{"compound": "the gas-phase reaction ZnCl2(C2H4) → ZnCl2 + C2H4", "method": "a collision-limit estimate on ωB97M-V//PBE0-D3(BJ)", "remark": "not checked against measurements; a ligand is only loosely held; at the collision or kT/h limit", "log₁₀ of the upper-bound high-pressure-limit rate coefficient in s⁻¹ at 300 °C": 13.1, "log₁₀ of the upper-bound high-pressure-limit rate coefficient in s⁻¹ at 400 °C": 13.1}
{"compound": "the gas-phase reaction BF → B + F", "method": "a collision-limit estimate on PBE0-D3(BJ)", "remark": "not checked against measurements", "log₁₀ of the upper-bound high-pressure-limit rate coefficient in s⁻¹ at 200 °C": -66.1, "log₁₀ of the upper-bound high-pressure-limit rate coefficient in s⁻¹ at 300 °C": -51.7, "log₁₀ of the upper-bound high-pressure-limit rate coefficient in s⁻¹ at 400 °C": -41.6}
{"compound": "gas-phase reaction AlBr3(OMe2) → AlBr3 + Me2O", "method": "a collision-limit estimate on PBE0-D3(BJ)", "remark": "not checked against measurements", "log₁₀ of the upper-bound high-pressure-limit rate coefficient in s⁻¹ at 200 °C": 4.2, "log₁₀ of the upper-bound high-pressure-limit rate coefficient in s⁻¹ at 300 °C": 6.6, "log₁₀ of the upper-bound high-pressure-limit rate coefficient in s⁻¹ at 400 °C": 8.3}
{"compound": "gas-phase reaction W(CO)5(py) → W(CO)5 + pyridine", "system": "py: pyridine", "method": "a collision-limit estimate on PBE0-D3(BJ)", "remark": "not checked against measurements", "log₁₀ of the upper-bound high-pressure-limit rate coefficient in s⁻¹ at 200 °C": 1.3, "log₁₀ of the upper-bound high-pressure-limit rate coefficient in s⁻¹ at 300 °C": 4.4, "log₁₀ of the upper-bound high-pressure-limit rate coefficient in s⁻¹ at 400 °C": 6.6}
{"compound": "gas-phase reaction ZnH(tBu) → ZnH + tBu", "method": "a collision-limit estimate on PBE0-D3(BJ)", "remark": "not checked against measurements", "log₁₀ of the upper-bound high-pressure-limit rate coefficient in s⁻¹ at 200 °C": -6.5, "log₁₀ of the upper-bound high-pressure-limit rate coefficient in s⁻¹ at 300 °C": -2.1, "log₁₀ of the upper-bound high-pressure-limit rate coefficient in s⁻¹ at 400 °C": 0.9}
{"compound": "the gas-phase reaction GaF3(NH2Me) → GaF3 + MeNH2", "method": "a collision-limit estimate on ωB97M(2)//PBE0-D3(BJ)", "remark": "not checked against measurements", "log₁₀ of the upper-bound high-pressure-limit rate coefficient in s⁻¹ at 200 °C": -0.9, "log₁₀ of the upper-bound high-pressure-limit rate coefficient in s⁻¹ at 300 °C": 2.4, "log₁₀ of the upper-bound high-pressure-limit rate coefficient in s⁻¹ at 400 °C": 4.6}
{"compound": "gas-phase reaction SnMe3(OiPr) → SnMe2(OiPr) + Me", "method": "a collision-limit estimate on PBE0-D3(BJ)", "remark": "not checked against measurements", "log₁₀ of the upper-bound high-pressure-limit rate coefficient in s⁻¹ at 200 °C": -12.2, "log₁₀ of the upper-bound high-pressure-limit rate coefficient in s⁻¹ at 300 °C": -6.9, "log₁₀ of the upper-bound high-pressure-limit rate coefficient in s⁻¹ at 400 °C": -3.1}
{"compound": "the gas-phase reaction WCl4(NH2)2 → WCl3(NH2)2 + Cl", "method": "a collision-limit estimate on ωB97M-V//PBE0-D3(BJ)", "remark": "not checked against measurements", "log₁₀ of the upper-bound high-pressure-limit rate coefficient in s⁻¹ at 200 °C": -3.0, "log₁₀ of the upper-bound high-pressure-limit rate coefficient in s⁻¹ at 300 °C": 0.6, "log₁₀ of the upper-bound high-pressure-limit rate coefficient in s⁻¹ at 400 °C": 3.1}
{"compound": "the gas-phase reaction CoCp(CO)(PEt3) → CoCp(PEt3) + CO", "method": "a collision-limit estimate on ωB97M(2)//PBE0-D3(BJ)", "remark": "not checked against measurements; the functionals disagree widely; far from the other functionals", "log₁₀ of the upper-bound high-pressure-limit rate coefficient in s⁻¹ at 200 °C": -16.4, "log₁₀ of the upper-bound high-pressure-limit rate coefficient in s⁻¹ at 300 °C": -10.1, "log₁₀ of the upper-bound high-pressure-limit rate coefficient in s⁻¹ at 400 °C": -5.7}
{"compound": "the gas-phase reaction Ba(OtBu)2 → Ba(OtBu) + OtBu", "method": "a collision-limit estimate on r2SCAN-D4//PBE0-D3(BJ)", "remark": "not checked against measurements", "log₁₀ of the upper-bound high-pressure-limit rate coefficient in s⁻¹ at 200 °C": -23.9, "log₁₀ of the upper-bound high-pressure-limit rate coefficient in s⁻¹ at 300 °C": -16.5, "log₁₀ of the upper-bound high-pressure-limit rate coefficient in s⁻¹ at 400 °C": -11.4}
{"compound": "gas-phase reaction Si(NH2)3(NMe2) → Si(NH2)3 + NMe2", "method": "a collision-limit estimate on ωB97M(2)//PBE0-D3(BJ)", "remark": "not checked against measurements", "log₁₀ of the upper-bound high-pressure-limit rate coefficient in s⁻¹ at 200 °C": -26.2, "log₁₀ of the upper-bound high-pressure-limit rate coefficient in s⁻¹ at 300 °C": -18.1, "log₁₀ of the upper-bound high-pressure-limit rate coefficient in s⁻¹ at 400 °C": -12.4}
{"compound": "gas-phase reaction Sb(iPr)Cl2 → SbCl2 + iPr", "method": "a collision-limit estimate on r2SCAN-D4//PBE0-D3(BJ)", "remark": "not checked against measurements", "log₁₀ of the upper-bound high-pressure-limit rate coefficient in s⁻¹ at 200 °C": -2.3, "log₁₀ of the upper-bound high-pressure-limit rate coefficient in s⁻¹ at 300 °C": 1.5, "log₁₀ of the upper-bound high-pressure-limit rate coefficient in s⁻¹ at 400 °C": 4.2}